| compound | space group | method | remark | ΔE_mix vs. C2/m Bi4Se4TeS and C2/m Sc4Se4TeS [meV atom⁻¹] |
|---|---|---|---|---|
| Sc3BiSe4TeS | Cm | DFT (LDA) | doubtful: it includes the strain energy of another functional's geometry | 10.80 |
| Bi3 S1 Sc1 Se4 Te1 | Cm | rev-vdW-DF2 | - | 7.289 |